DFT results

r2SCAN with independent particles and HSE06's gap, at long wavelengths run on Sb2SeS2 (Pnma, No. 62) finished: long-wave birefringence by independent particles = 2.698, long-wave refractive index by independent particles = 4.89
r2SCAN+U with independent particles and r2SCAN+U's gap, at long wavelengths run on CsO3 (cesium ozonide) (P2_1/c, No. 14) finished: long-wave birefringence by independent particles = 0.350, long-wave refractive index by independent particles = 1.71
r2SCAN with independent particles and G0W0's gap, at long wavelengths run on ordered Mg0.75Zn0.25Te (P-43m, No. 215) finished: long-wave birefringence by independent particles = 0.000, long-wave refractive index by independent particles = 2.26
r2SCAN with independent particles and HSE06's gap, at long wavelengths run on SrCaYBiO6 (P-1, No. 2) finished: long-wave birefringence by independent particles = 0.023, long-wave refractive index by independent particles = 1.98